Q: What does HSE06 ΔSCF on r2SCAN geometries give for the P(Si)–Si(Hf) pair in zircon-type hafnium(IV) silicate (charge +1, atom: Si with 5 O at 1.75 to 1.88 Å and 1 Si at 2.56 Å, part of the defect) (remark: such values missed their lab check; the frozen core may make Si's shifts 10 to 20% too large)?
A: The change in silicon 2p binding energy from its perfect-crystal value is 2.79 eV.

Q: What does DD-PBE0 on HSE06 geometries give for the Os(Ga) defect in GaN (gallium mononitride) (charge +3, spin 1, about C3v symmetry, nucleus: Ga with 4 N at 1.92 to 2.08 Å, 3.29 Å from the atom with the most spin, mean of 3 alike) (remark: the isotropic part lacks core polarization)?
A: The ⁶⁹Ga isotropic hyperfine coupling is 5.82 MHz and the axial hyperfine coupling constant b of ⁶⁹Ga (with A∥ = a + 2b) is 3.84 MHz.

Task: estimate the DFT-HSE06 result for N substituting for O, with H added, near the a-SiO₂/a-InGaZnO₄ interface (a-InGaZnO₄ side of interface 2, d = 6.3 Å) (remark: one site in one model; includes a wider rearrangement of the stack; an unsure charge correction; its depth differs with its charge; the passivant doesn't stay bonded at the defect; not checked against measurements).
Answer: binding energy of H relative to interstitial H at 6.0 Å into the amorphous InGaZnO₄, positive for bound, E_F at the a-InGaZnO₄ VBM 0.16 eV and binding energy of H relative to interstitial H at 6.0 Å into the amorphous InGaZnO₄, positive for bound, E_F at the a-InGaZnO₄ midgap 0.16 eV

Q: What does DFT-r2SCAN give for an additional tin atom in the amorphous Ta₃N₅ matrix (q = +4, mean over supercells) (remark: a learned potential made the glass)?
A: The Q_Bader(Sn) at the saddle point of the migration path is 2.08 e, the net spin moment at the migration saddle point is 0.0 μ_B, the closest-atom distance from Sn in the transition-state configuration for migration is 1.97 angstrom and the distortion energy of the amorphous matrix at the saddle point for migration is 6.61 eV.

Task: estimate the ωB97M-V//ωB97X-D3(BJ) result for the gas-phase dissociation MgCp(SiMe3)⁺ → Mg(SiMe3) + Cp⁺ (remark: not checked against measurements).
Answer: reaction energy for dissociation at 0 K 4.64 eV

Q: What does RPBE-D3//r2SCAN+rVV10 give for F₂ adsorbed on fluorinated anatase TiO₂(101), with 5.2 terminal F and 5.2 bridging F per nm² (coverage 0.86 per nm², reacted: split into 2 × F (on Ti), 1 F-F bond opened) (remark: not checked against measurements; other products may be lower)?
A: The reaction energy for chemisorption from the gas, with reaction at the surface (negative = exothermic) is -0.40 eV.

Q: What does ωB97M-V//ωB97X-D3(BJ) give for the gas-phase protolysis Ir(EtCp)(CO)2 + N2H4 → Ir(NH2NH)(CO)2 + EtCpH (EtCpH: 1-ethylcyclopentadiene) (remark: this method missed its lab check on activation energies)?
A: The activation enthalpy ΔH‡ at 298 K for the singlet pathway from isolated reactants is 112.3 kJ/mol.

Task: estimate the DFT-HSE06 result for near-interface B_C–H complex in the SiO₂/4H-SiC(112̄0) system (site 2.2 Å into 4H-SiC from slab interface 1) (remark: one site in one model; the passivant doesn't stay bonded at the defect; its depth differs with its charge; this method missed its lab check).
Answer: a_iso (11B, atom with the most spin, q = +3) 42.0 MHz